Simulation summary

| Crystal | Symmetry | Case | Functional | Remark | Volume [A^3/atom] |
|---|---|---|---|---|---|
| RuMo3N4 | P63mc | at 5 GPa | DFT-PBEsol | - | 9.6 |
| SnGeSeTe | Pmm2 | +1.5% biaxial strain in the (001) plane | DFT-PBEsol | - | 27.8 |
| ZrTi₂N₃ | #71 | -2% isotropic strain within the (001) plane | DFT (r2SCAN) | - | 10.2 |
| PrTiO₂S | #123 | - | MACE-MPA-0 (machine-learned potential) | not the ground state | 15.1 |